DFT results

Crystal & Symmetry & System & Functional & Result \\
\hline
CuPd$_3$Pt$_2$ & P4/mmm & +1.6% uniaxial strain along [100] & DFT-PBEsol & mean density of states in a window of roughly ±0.2 eV centred on E$_F$ 1.506 states/eV per atom; ΔE vs. the undeformed cell 1.903 meV atom⁻¹; axial stress under uniaxial loading (tensile positive) 2.597 GPa \\
ZnCo$_3$Mn$_5$Ta$_3$ & P3m1 & - & DFT-PBEsol & density 12.02 g/cm^3; average nearest-neighbor distance ⟨d$_{NN}$⟩ 2.436 Å; a-axis lattice constant 4.694 Å; unit cell dimension c 7.674 Å; mean distance between the tantalum site and the 16 closest atoms 2.785 Å \\